Computed values

Formula, Symmetry, Functional, Volume [Å³/atom]
ordered Cd0.75Hg0.25Te, R3m, SevenNet-0 (machine-learned potential), 36.6